Computed values

At the BEEF-vdW on rev-vdW-DF2 geometries level, an ordered monolayer of the amine C4H11N (R-NH2 → RNH2*, R = butyl) on unmodified cobalt (0001) (Γ = 3.81 molecules nm⁻², 1/cell) (remark: not checked against measurements; uncertain by about 0.2 μB) shows a change in the ferromagnetic slab's spin moment on coating of -0.2 μB per molecule.